Computed values

| Compound | Space group | System | Method | Remark | Electron band mass [mₑ] |
|---|---|---|---|---|---|
| ordered In0.2Al0.8P | R3m, no. 160 | uniaxial strain ∥ [0001]: -3% | SCAN | doubtful: the differences between the cells may be largely numerical noise or rounding | 0.34 |
| Zn2GeTe3 | P3m1, no. 156 | - | LDA+SOC | doubtful | 0.49 |